| Crystal | Symmetry | Case | Method | Remark | Result |
|---|---|---|---|---|---|
| H_O in a-InZnO (In:Zn = 5:1) | - | - | DFT-r2SCAN | a learned potential made the glass; not checked against measurements; leaves out levels buried in the valence band; some of its traps are shallow in r2SCAN, and may ionise in a larger cell | standard deviation among sites of the filled Kohn-Sham defect level, charge state -1 0.24 eV |
| Langmuir–Hinshelwood step N<sub>2</sub>H<sub>4</sub>* + Cl* → NH<sub>2</sub>NH* + HCl* on the (110) surface of Mo precovered with 5.3 Cl per nm² | - | surface cell area 1.12 nm² | harmonic transition-state theory on r2SCAN+rVV10//rev-vdW-DF2 | the same calculation in rev-vdW-DF2 missed its lab check on clean surfaces' barriers; the layer rearranges into a higher form than its reference, and a lower one may exist | log10 of the forward rate constant in s⁻¹ at 200 °C, per site at unit coverages -0.6; log10 of the forward rate constant in s⁻¹ at 300 °C, per site at unit coverages 1.9; log10 of the forward rate constant in s⁻¹ at 400 °C, per site at unit coverages 3.7 |
| amorphous In-Ga-Zn-O (In:Ga:Zn = 1:4:1) | - | O atom (neighbours Ga at 1.83 Å (which has 4 O), Ga at 1.87 Å (5 O), Ga at 2.01 Å (6 O)), no defects, quench #2 | LAK ΔSCF on r2SCAN geometries | not checked against measurements; a learned potential made the glass | O 1s core-level binding energy shift relative to the O average in the defect-free film -0.17 eV |
| gas-phase dissociative electron attachment e⁻ + Nb(OEt)5 → Nb(OEt)4 + OEt⁻ | - | - | B2GP-PLYP-D3(BJ)//ωB97X-D3(BJ) | not checked against measurements | thermodynamic threshold energy at 0 K 2.44 eV |
| bare Si(001)-2×1 | - | band of the symmetric Si-H stretch of SiH2 bonded to two Ge (one mode per cell) at the reacting site after the step SiH2(g) → SiH2* (at the two atoms of one dimer (bare Ge and bare Ge)), cell area 2.4 nm² | r2SCAN+rVV10 | not checked against measurements; this method's intensities are noisy on Si and Ge, and weak ones by twofold or more; the product may have lower forms | IR intensity per cell with the field normal to the surface 44 km/mol |
| gas-phase fragmentation [FeOBr<sub>2</sub>]⁺ (rearranged structure) → Br⁺ + FeOBr | - | - | ωB97M-V//ωB97X-D3(BJ) | not checked against measurements; the double hybrid and the other functionals disagree | ΔE<sub>diss</sub>(0 K) 3.86 eV |
| cubic Au | Fm-3m | H–vacancy complex, H coordinated by 3 Au, vacancy formation energy included, H referenced to gas-phase H<sub>2</sub> | PBEsol on rescaled r2SCAN geometries | not checked against measurements | E<sub>sol</sub> (no ZPE) 1.00 eV; ZPE-corrected solution energy (ZPE from r2SCAN) 1.02 eV |
| gaseous (1,5-cyclooctadiene)(ethylcyclopentadienyl)iridium (Ir(EtCp)(cod)) | - | C atom (bonded to H, 2 C and Ir; C-C 1.44 to 1.53 Å, C-Ir 2.11 Å; one of 4 alike), isolated molecule | r2SCAN+rVV10 | - | internuclear distance of the carbon-hydrogen bond 1.09 Å |
| gaseous Ta(CF3)F4 | - | name: tetrafluoro(trifluoromethyl)tantalum | B2GP-PLYP-D3(BJ)//ωB97X-D3(BJ) | not checked against measurements | vertical ionisation energy (VIE) 12.06 eV; adiabatic ionization energy (AIE) 9.74 eV; vertical electron affinity 0.69 eV; EA_adiab 1.78 eV; first VDE of the corresponding monoanion 3.06 eV |
| TaNCl<sub>3</sub>* + HCl* formation from Ta(HCl)NCl<sub>3</sub>* on the (10-11) plane of ε-TaN with a terminating N layer | - | - | harmonic transition-state theory on RPBE//rev-vdW-DF2 | the barrier may be far too high, as the path may not begin at the reactant's lowest pose; no saddle, as the path falls straight to the products; a reactant or product has no intact minimum; further bonds break past the saddle | log10 of the forward rate constant in s⁻¹ at 200 °C 4.6; log10 of the forward rate constant in s⁻¹ at 300 °C 6.1; log10 of the forward rate constant in s⁻¹ at 400 °C 7.2 |
| Hf2Ga3 | Fdd2 | r2SCAN structure, axes c < a < b | DFT-HSE06 | - | specific Sharvin conductance, (001) plane 0.494 ×10¹⁵ S/m²; specific Sharvin conductance, (100) plane 0.345 ×10¹⁵ S/m²; specific Sharvin conductance, (010) plane 0.327 ×10¹⁵ S/m²; specific Sharvin conductance, (110) plane 0.341 ×10¹⁵ S/m²; specific Sharvin conductance, (101) plane 0.457 ×10¹⁵ S/m²; specific Sharvin conductance, (011) plane 0.473 ×10¹⁵ S/m² |
| amorphous In-Ga-Zn-O (In:Ga:Zn = 1:3:2) | - | O atom (neighbours Ga at 1.78 Å (which has 3 O), Zn at 1.96 Å (5 O), Zn at 2.03 Å (4 O); 3.0 Å from the defect) at an O vacancy (charge +1; the missing O was bonded to 1 In and 3 Ga; nearest metals Ga at 1.6 Å, Ga at 1.8 Å, Ga at 2.3 Å, In at 2.4 Å and Ga at 3.2 Å) | LAK on r2SCAN geometries | a learned potential made the glass; this form is never the stable one in HSE06 | s-channel spin population in the atom's projector augmented-wave sphere 0.004 electrons; p spin population ρ<sub>p</sub> inside the atom's PAW sphere 0.097 electrons |